Calculated properties

formula; space group; case; functional; remark; electron effective mass [m_e]
AgAuLa2O4; #2; +1% strain applied along the [010] axis; PBEsol+D3(BJ); -; 0.63
CdPSb; #5; -; DFT-r2SCAN; -; 0.23
C5H7Br2N5; #62; -; r2SCAN+D3(BJ); -; 2.44
Cd2GaNaO4; #121; -; DFT-r2SCAN; -; 0.23
Al7As2Sb5; #160; -1% (0001) biaxial strain; TASK; -; 0.36
C18H16S2; #14; at 1.5 gigapascals; TASK; -; 2.76
Li2Nb6O30Ti7; #143; -4.5% strain applied along the [1-100] axis; DFT-PBEsol; doubtful: the cell isn't fully relaxed; 2.83
Mg3Se2Te4Zn3; #156; -; DFT (LDA); -; 0.13
Hg4Pb3Se2Te5; #160; -; PBEsol+D3(BJ); -; 0.09
NaMg2AlSeS3; Cm; +1% biaxial strain in the (010) plane; DFT-r2SCAN; -; 0.29
HfK2O6Po; #225; -; DFT-HSE06; -; 0.35
O4SnSr2; #14; -; DFT-r2SCAN; -; 0.41
K2Mn2SSeTe; #8; -; DFT-r2SCAN; doubtful; 3.46
ZrTiPd2Si2; R3m; -; r2SCAN-L; -; 1.00
CdZnGeSe4; I-4; -; TASK; -; 0.24
AsCl3; #14; at 8 gigapascals; DFT (LDA); -; 1.09